Simulation summary

## initially bare CoSi2(111), ending in a Si-Co-Si trilayer, after adsorbing 12.8 H per nm², 1.10 nm² cell
r2SCAN+rVV10 results
remark: from a provisional projection
mean ICOHP of the intact back bonds to Co before the modification (surface Si bonded to 1 H of the added atoms): -2.43 eV
mean ICOHP of the intact back bonds to Co after the modification (surface Si bonded to 1 H of the added atoms): -2.09 eV